1. HfCu2 (P6/mmm): r2SCAN a 4.231 Å, unit-cell edge length c 2.861 Å, crystal density 11.44 g/cc, average nearest-neighbor distance 2.572 Å, minimum nearest-neighbour distance 2.443 Å
2. Sc2PdAu (P4/mmm, tetragonal), Lu substitutional on Sc, 1 in 16: r2SCAN a 3.352 Å, unit-cell edge length c 6.684 Å, ⟨d⟩ from the doped site to its 14 NNs 3.128 Å, change in cell volume per atom 0.716 %
3. In8PAs3Sb4 (R3m, rhombohedral), neutral P interstitial, 48-atom cell: B1WC net spin magnetic moment per cell 1 Bohr magnetons, largest on-site spin moment 0.299 Bohr magnetons
4. Ni5InTe (P4/mmm, tetragonal), I substitutional on Te, 1 in 4: LDA (remark: doubtful: it includes the strain energy of another functional's geometry) substitution energy 1.0 eV
5. Sn3PO4F3 (R3, rhombohedral), Si substitutional on P, 1 in 4: HSE06 substitution energy 1.4 eV
6. Cs2PbF6 (P-3m1), (10-10) surface, 11.1 Å film: r2SCAN surface formation energy 0.2 J/m²
7. LiGeBiTe3 (11-20) surface (P3m1, trigonal), 8.5 Å film: LAK VBM depth below vacuum 4.6 eV
8. Zr8Ga4CN3 (P-3m1, trigonal), neutral antisite Ga on the Zr sublattice (site 3 of 4), 48-atom cell: MS-B86bl D(E) averaged from about 0.4 eV below to about 0.4 eV above E_F 0.345 states/eV per atom
9. MgCd2ZnTe4 (C2): MGGAC theoretical max. energy gap near E_F 2.654 eV, theoretical highest occupied to lowest unoccupied eigenvalue gap 2.654 eV
10. Mg2Si (Pnma), Ge substituting for Si, 1 in 16: r2SCAN D(E) averaged from about 0.4 eV below to about 0.4 eV above E_F 0.168 states/eV per atom
11. YCu6O8 (Fm-3m, cubic), N substitutional on O, 1 in 32: OFR2 (remark: doubtful: it includes the strain energy of another functional's geometry) substitution energy 3.2 eV
12. LaIrAl (010) surface (Pnma, orthorhombic), 4.2 Å film: HSE06 (remark: doubtful: it includes the strain energy of another functional's geometry) surface formation energy 1.0 J/m²
13. černýite (Cu2CdSnS4), Au substitutional on Cu, 1 in 8: N12 (remark: doubtful: it includes the strain energy of another functional's geometry) substitution energy 0.9 eV
14. SrCl4 (100) surface (P-1, triclinic), 10.2 Å film: TASK theoretical minimum direct band gap 3.041 eV
15. Ti3HfCN3 (Pm-3m), neutral N-on-C antisite, 32-atom cell, from the pure elements: HSE06 (remark: doubtful: it includes the strain energy of another functional's geometry) E_form -1.3 eV
16. Ca2Ir5B4 (Fmmm, orthorhombic), Cu substitutional on Ir (site 3 of 3), 1 in 15: HSE06 D(E) averaged from about 0.4 eV below to about 0.4 eV above E_F 0.135 states/eV per atom
17. BeHgS2 (P-4m2, tetragonal), Ag substitutional on Hg, 1 in 8: r2SCAN theoretical max. energy gap near E_F 1.451 eV, theoretical highest occupied to lowest unoccupied eigenvalue gap 0.000 eV
18. Ir4As4TeSe3 (R3, rhombohedral): SCAN0 lowest photon energy hν with α ≥ 10 μm⁻¹ 3.317 eV, 589 nm reflectivity 33.90 %, refractive index n (λ = 589 nm) 3.788, imaginary part of the refractive index at 589 nm 0.000, refractive index n (λ = 193 nm) 2.657, imaginary part of the refractive index at 193 nm 2.991
19. Ba4CaTa3O12 (Im-3m, cubic): HSE06 D(E) averaged from about 0.4 eV below to about 0.4 eV above E_F 0.228 states/eV per atom, isotropic shear modulus μ (Hill approximation) 79.94 GPa, aggregate Young's modulus Y (VRH) 204.5 GPa, single-crystal elastic constant C11 279.2 GPa, single-crystal elastic constant C12 91.62 GPa, single-crystal elastic constant C44 71.84 GPa
20. Y6In3O2 (I4/mmm), (101) surface, 4.6 Å film: HSE06 theoretical band gap E_g 0.0 eV
21. Zn4In4PO9 (Cm, monoclinic), far pair: HSE06 (remark: doubtful: the moment doesn't fit the electron count, so bands are partly filled on this k-mesh) net spin magnetic moment per cell 1.5 Bohr magnetons, largest on-site spin moment 0.481 Bohr magnetons
22. ZrNbSb (100) surface (Pnma, orthorhombic), 7.3 Å film: r2SCAN surface formation energy 2.2 J/m²
23. SrMgCu2 (P63/mmc), neutral Cu-on-Mg antisite, 32-atom cell: r2SCAN average outward relaxation of the first-neighbor shell around the defect -0.115 Å, max. displacement of host atoms 0.115 Å
24. Sr6TiO8 (Fm-3m), K substituting for Sr, 1 in 12: MACE-MPA-0 (machine-learned potential) substitution energy 3.1 eV